An O atom (bonded to 2 Ga and 2 Zn; 3.06 Å from the defect) at interstitial H (charge -1; as a hydroxyl; nearest metals Zn at 2.3 Å, Zn at 2.4 Å, Ga at 2.7 Å, Zn at 2.7 Å and Ga at 2.7 Å) in amorphous In-Ga-Zn oxide (In:Ga:Zn = 2:2:1) was studied in LAK on r²SCAN geometries (remark: such values missed their lab check; a learned potential made the glass; the structure isn't a minimum in HSE06; metals trap two of the electrons, and in HSE06 such forms are almost never as stable as charge +1), where its ¹⁷O QCC (C_Q) equals -3.09 MHz.
An O atom (bonded to 3 In; 2.94 Å from the defect) at an O vacancy (charge 0; the missing O was bonded to 4 In; nearest metals In at 2.0 Å, In at 2.0 Å, In at 2.4 Å, In at 2.7 Å and In at 4.0 Å) in amorphous-phase In2O3 was studied in LAK on r²SCAN geometries (remark: such values missed their lab check; a learned potential made the glass; it may ionize in a larger cell), where its ¹⁷O QCC (C_Q) equals 5.63 MHz.
Within r²SCAN, an O atom (bonded to 2 Ga and 1 Zn; 3.80 Å from the defect) at interstitial H (charge -1; as a hydroxyl; nearest metals Zn at 2.5 Å, In at 2.5 Å, In at 2.7 Å, Zn at 2.7 Å and Zn at 2.8 Å) in amorphous InGaZnO4 quenched at 270 K/ps (remark: such values missed their lab check; a learned potential made the glass; the structure isn't a minimum in HSE06; it may ionize in a larger cell; metals trap two of the electrons, and in HSE06 such forms are almost never as stable as charge +1; includes a lasting rearrangement of the glass; the sign means little, as η is near 1) is found to have a ¹⁷O QCC (C_Q) of -4.12 MHz and a quadrupole asymmetry parameter η of 0.94.
Within HSE06 on r²SCAN geometries, an O atom (bonded to 2 In and 2 Ga; 3.66 Å from the defect) at an O vacancy holding one H (charge +1; as H on metal; the missing O was bonded to 3 In and 1 Ga; nearest metals In at 2.1 Å, Ga at 2.1 Å, In at 2.4 Å, In at 2.6 Å and In at 3.3 Å) in amorphous oxide of In and Ga in the atomic ratio 2:1 (remark: such values missed their lab check; a learned potential made the glass) is found to have a ¹⁷O QCC (C_Q) of -2.08 MHz.
An O atom (bonded to 3 In at 2.06 to 2.27 Å) in amorphous In-Zn oxide (In:Zn = 5:1) (defect-free, quenched sample 2) was studied in r²SCAN (remark: such values missed their lab check; a learned potential made the glass), where its ¹⁷O QCC (C_Q) equals 5.38 MHz and its quadrupole asymmetry parameter η equals 0.41.
An O atom (bonded to 3 Ga; 3.13 Å from the defect) at interstitial H (charge +1; as a hydroxyl; nearest metals Ga at 2.3 Å, Ga at 2.4 Å, Ga at 2.5 Å, In at 3.1 Å and In at 3.2 Å) in amorphous oxide of In and Ga in the atomic ratio 1:5 was studied in r²SCAN (remark: such values missed their lab check; a learned potential made the glass), where its ¹⁷O QCC (C_Q) equals 4.80 MHz and its quadrupole asymmetry parameter η equals 0.50.
An O atom (bonded to 3 In; 2.61 Å from the defect) at an O vacancy holding two H (charge 0; as two H on metals; the missing O was bonded to 4 In; nearest metals In at 2.1 Å, In at 2.2 Å, In at 2.6 Å, In at 2.6 Å and In at 3.3 Å) in amorphous In-Ga-Zn oxide (In:Ga:Zn = 4:2:3) was studied in r²SCAN (remark: such values missed their lab check; a learned potential made the glass), where its ¹⁷O QCC (C_Q) equals 5.97 MHz and its quadrupole asymmetry parameter η equals 0.21.
An O atom (bonded to 1 In and 3 Zn; 3.46 Å from the defect) at interstitial H (charge -1; as a hydroxyl; nearest metals Zn at 2.0 Å, Zn at 2.2 Å, Zn at 2.6 Å, In at 2.6 Å and Zn at 2.7 Å) in amorphous oxide of In and Zn in the atomic ratio 1:3 was studied in HSE06 on r²SCAN geometries (remark: such values missed their lab check; a learned potential made the glass; it may ionize in a larger cell; metals trap two of the electrons, and in HSE06 such forms are almost never as stable as charge +1), where its ¹⁷O QCC (C_Q) equals 2.45 MHz.
An O atom (bonded to 2 In and 1 Ga; 3.85 Å from the defect) at an O vacancy holding one H (charge -1; as H on metal; the missing O was bonded to 1 In, 1 Ga and 1 Zn; nearest metals In at 2.2 Å, In at 2.6 Å, Ga at 3.3 Å, Zn at 3.6 Å and Ga at 3.8 Å) in non-crystalline In–Ga–Zn oxide with [In]:[Ga]:[Zn] = 2:1:1 was studied in r²SCAN (remark: such values missed their lab check; a learned potential made the glass; it may ionize in a larger cell; metals trap two of the electrons, and in HSE06 such forms are almost never as stable as charge +1; includes a lasting rearrangement of the glass), where its ¹⁷O QCC (C_Q) equals 4.85 MHz and its quadrupole asymmetry parameter η equals 0.52.
An O atom (bonded to 1 In and 3 Zn; 2.91 Å from the defect) at interstitial H (charge -1; as H on metal; nearest metals Ga at 1.7 Å, Zn at 2.0 Å, Zn at 2.4 Å, Zn at 2.8 Å and Zn at 3.2 Å) in amorphous In-Ga-Zn oxide (In:Ga:Zn = 2:1:3) was studied in HSE06 on r²SCAN geometries (remark: such values missed their lab check; a learned potential made the glass; usually not the lowest form at this charge; the sign means little, as η is near 1), where its ¹⁷O QCC (C_Q) equals -2.66 MHz.
An O atom (bonded to 1 In and 2 Ga; 3.34 Å from the defect) at interstitial H (charge -1; as a hydroxyl; nearest metals Ga at 2.5 Å, Ga at 2.7 Å, In at 2.8 Å, In at 3.0 Å and Ga at 3.2 Å) in non-crystalline In–Ga–Zn oxide with [In]:[Ga]:[Zn] = 2:3:1 was studied in HSE06 on r²SCAN geometries (remark: such values missed their lab check; a learned potential made the glass; it may ionize in a larger cell; metals trap two of the electrons, and in HSE06 such forms are almost never as stable as charge +1), where its ¹⁷O QCC (C_Q) equals 4.37 MHz.
Within HSE06 on r²SCAN geometries, an O atom (bonded to 1 In and 2 Ga at 1.80 to 2.14 Å) in amorphous In-Ga oxide (In:Ga = 1:2) (defect-free, quenched sample 2) (remark: such values missed their lab check; a learned potential made the glass) is found to have a ¹⁷O QCC (C_Q) of 5.32 MHz.
An O atom (bonded to 3 Ga; 3.11 Å from the defect) at an O vacancy holding two H (charge +2; as one H on metal and a hydroxyl; the missing O was bonded to 1 In and 2 Ga; nearest metals In at 2.0 Å, Ga at 2.2 Å, Ga at 2.2 Å, Ga at 3.2 Å and In at 3.3 Å) in amorphous oxide of In and Ga in the atomic ratio 1:1 was studied in LAK on r²SCAN geometries (remark: such values missed their lab check; a learned potential made the glass; the structure isn't a minimum in HSE06), where its ¹⁷O QCC (C_Q) equals 3.80 MHz.
Within LAK on r²SCAN geometries, an O atom (bonded to 3 Ga; 2.91 Å from the defect) at an O vacancy holding one H (charge +1; as H on metal; the missing O was bonded to 3 Ga; nearest metals Ga at 1.9 Å, Ga at 2.2 Å, Ga at 2.3 Å, Ga at 3.3 Å and Ga at 3.7 Å) in amorphous-phase Ga2O3 (remark: such values missed their lab check; a learned potential made the glass) is found to have a ¹⁷O QCC (C_Q) of 5.98 MHz.
An O atom (bonded to 3 In and 1 Zn; 2.90 Å from the defect) at interstitial H (charge -1; as H on metal; nearest metals Zn at 1.7 Å, In at 2.0 Å, Zn at 2.7 Å, In at 2.8 Å and In at 3.2 Å) in amorphous In-Zn oxide (In:Zn = 2:1) was studied in r²SCAN (remark: such values missed their lab check; a learned potential made the glass; usually not the lowest form at this charge; the sign means little, as η is near 1), where its ¹⁷O QCC (C_Q) equals -1.88 MHz and its quadrupole asymmetry parameter η equals 0.94.
Within LAK on r²SCAN geometries, an O atom (bonded to 3 In and 1 Ga at 1.98 to 2.18 Å) in amorphous In-Ga-Zn oxide (In:Ga:Zn = 3:1:1) (defect-free, quenched sample 4) (remark: such values missed their lab check; a learned potential made the glass) is found to have a ¹⁷O QCC (C_Q) of 1.68 MHz.
Within LAK on r²SCAN geometries, an O atom (bonded to 1 Ga and 3 Zn; 2.92 Å from the defect) at an O vacancy (charge 0; the missing O was bonded to 4 Zn; nearest metals Zn at 1.5 Å, Zn at 1.5 Å, Zn at 1.8 Å, Ga at 2.9 Å and Zn at 3.0 Å) in amorphous oxide of Ga and Zn in the atomic ratio 1:2 (remark: such values missed their lab check; a learned potential made the glass) is found to have a ¹⁷O QCC (C_Q) of 2.57 MHz.
An O atom (bonded to 1 In and 3 Zn; 3.98 Å from the defect) at interstitial H (charge -1; as a hydroxyl; nearest metals Zn at 2.4 Å, Zn at 2.4 Å, Zn at 2.6 Å, Zn at 2.8 Å and Zn at 2.9 Å) in amorphous oxide of In and Zn in the atomic ratio 1:5 was studied in LAK on r²SCAN geometries (remark: such values missed their lab check; a learned potential made the glass; it may ionize in a larger cell; metals trap two of the electrons, and in HSE06 such forms are almost never as stable as charge +1; includes a lasting rearrangement of the glass), where its ¹⁷O QCC (C_Q) equals -1.49 MHz.
Within LAK on r²SCAN geometries, an O atom (bonded to 4 In; 3.53 Å from the defect) at an O vacancy (charge 0; the missing O was bonded to 3 In; nearest metals In at 1.7 Å, In at 2.1 Å, In at 2.1 Å, In at 3.1 Å and In at 3.6 Å) in non-crystalline In–Ga–Zn oxide with [In]:[Ga]:[Zn] = 10:1:1 (remark: such values missed their lab check; a learned potential made the glass) is found to have a ¹⁷O QCC (C_Q) of 2.57 MHz.
Within HSE06 on r²SCAN geometries, an O atom (bonded to 1 Ga and 3 Zn; 3.15 Å from the defect) at interstitial H (charge +1; as a hydroxyl; nearest metals Zn at 2.4 Å, Zn at 2.4 Å, Zn at 2.6 Å, Zn at 2.8 Å and Zn at 2.8 Å) in amorphous oxide of Ga and Zn in the atomic ratio 1:5 (remark: such values missed their lab check; a learned potential made the glass; includes a lasting rearrangement of the glass) is found to have a ¹⁷O QCC (C_Q) of 2.07 MHz.
An O atom (bonded to 1 Ga and 2 Zn at 1.82 to 1.94 Å) in non-crystalline In–Ga–Zn oxide with [In]:[Ga]:[Zn] = 1:1:4 (melt-quench model no. 4, without defects) was studied in HSE06 on r²SCAN geometries (remark: such values missed their lab check; a learned potential made the glass), where its ¹⁷O QCC (C_Q) equals 5.66 MHz.
Within r²SCAN, an O atom (bonded to 3 In and 1 Zn; 3.61 Å from the defect) at interstitial H (charge -1; as a hydroxyl; nearest metals In at 2.6 Å, In at 2.7 Å, In at 2.9 Å, In at 2.9 Å and Ga at 3.2 Å) in amorphous In-Ga-Zn oxide (In:Ga:Zn = 3:2:1) (remark: such values missed their lab check; a learned potential made the glass; it may ionize in a larger cell; metals trap two of the electrons, and in HSE06 such forms are almost never as stable as charge +1) is found to have a ¹⁷O QCC (C_Q) of 3.64 MHz and a quadrupole asymmetry parameter η of 0.17.
An O atom (bonded to 4 In at 2.06 to 2.24 Å) in amorphous In-Ga-Zn oxide (In:Ga:Zn = 4:1:1) (defect-free, quenched sample 1) was studied in HSE06 on r²SCAN geometries (remark: such values missed their lab check; a learned potential made the glass), where its ¹⁷O QCC (C_Q) equals 2.15 MHz.
An O atom (bonded to 2 Ga and 1 Zn; 2.77 Å from the defect) at an O vacancy (charge 0; the missing O was bonded to 1 In and 2 Ga; nearest metals In at 1.1 Å, Ga at 1.5 Å, Ga at 3.2 Å, Ga at 3.3 Å and Ga at 3.4 Å) in amorphous In-Ga-Zn oxide (In:Ga:Zn = 1:4:1) was studied in r²SCAN (remark: such values missed their lab check; a learned potential made the glass; includes a lasting rearrangement of the glass), where its ¹⁷O QCC (C_Q) equals 5.97 MHz and its quadrupole asymmetry parameter η equals 0.72.
Within r²SCAN with semicore states, an O atom (bonded to 2 Ga and 1 Zn at 1.86 to 1.96 Å) in non-crystalline In–Ga–Zn oxide with [In]:[Ga]:[Zn] = 1:3:2 (melt-quench model no. 5, without defects) (remark: such values missed their lab check; a learned potential made the glass) is found to have a ¹⁷O QCC (C_Q) of 4.92 MHz.
An O atom (bonded to 2 In and 2 Zn at 1.94 to 2.34 Å) in amorphous In-Zn oxide (In:Zn = 1:1) (defect-free, quenched sample 3) was studied in HSE06 on r²SCAN geometries (remark: such values missed their lab check; a learned potential made the glass), where its ¹⁷O QCC (C_Q) equals -1.98 MHz.
Within HSE06 on r²SCAN geometries, an O atom (bonded to 4 Zn; 2.87 Å from the defect) at interstitial H (charge -1; as a hydroxyl; nearest metals Zn at 2.5 Å, Zn at 2.5 Å, Zn at 2.6 Å, Zn at 2.6 Å and In at 2.7 Å) in amorphous oxide of In and Zn in the atomic ratio 1:2 (remark: such values missed their lab check; a learned potential made the glass; it may ionize in a larger cell; metals trap two of the electrons, and in HSE06 such forms are almost never as stable as charge +1) is found to have a ¹⁷O QCC (C_Q) of -1.87 MHz.